Calculated properties

- Hf1 Mo1 Zn1 Zr1 [P4mm]: PBEsol elastic-constant Debye temperature T$_D$ 268.4 K
- Cs1 Er1 S2 [R-3m], (0001) biaxial strain, ε = +2.4%: r2SCAN0 calculated bandgap energy 3.93 eV